| Crystal | Symmetry | Method | Remark | Energy relative to the P212121 structure [meV/atom] |
|---|---|---|---|---|
| α-uranic oxide | P-3m1 | LAK | doubtful: it includes the strain energy of another functional's geometry | 58.51 |